DFT results

* amorphous InGaZnO4 (cooled at 3 K/ps), O atom (bonded to 1 In, 1 Ga and 1 Zn; 3.46 Å from the defect) at interstitial H (charge +1; as a hydroxyl; nearest metals Zn at 2.3 Å, In at 2.7 Å, In at 2.7 Å, In at 2.8 Å and Zn at 3.0 Å): HSE06 on r2SCAN geometries (remark: such values missed their lab check; a learned potential made the glass) NQCC C_Q for ¹⁷O 4.56 MHz
* amorphous In-Ga-Zn oxide (In:Ga:Zn = 3:1:2), O atom (bonded to 2 In and 1 Ga; 2.59 Å from the defect) at an O vacancy holding one H (charge +1; as H on metal; the missing O was bonded to 2 In, 1 Ga and 1 Zn; nearest metals In at 2.0 Å, In at 2.2 Å, Ga at 2.3 Å, Zn at 2.9 Å and Ga at 3.3 Å): LAK on r2SCAN geometries (remark: such values missed their lab check; a learned potential made the glass) NQCC C_Q for ¹⁷O 5.10 MHz
* amorphous oxide with a metal composition of In:Ga:Zn = 4:1:1, O atom (bonded to 4 In; 3.78 Å from the defect) at interstitial H (charge +1; as a hydroxyl; nearest metals In at 2.7 Å, In at 2.7 Å, In at 2.8 Å, In at 3.0 Å and In at 3.1 Å): LAK on r2SCAN geometries (remark: such values missed their lab check; a learned potential made the glass; the structure isn't a minimum in HSE06; includes a lasting rearrangement of the glass) NQCC C_Q for ¹⁷O -1.13 MHz
* amorphous oxide with a metal composition of In:Ga:Zn = 2:3:1, O atom (bonded to 1 In and 3 Ga at 1.94 to 2.20 Å), defect-free, melt-quenched sample 2: HSE06 on r2SCAN geometries (remark: such values missed their lab check; a learned potential made the glass) NQCC C_Q for ¹⁷O 2.15 MHz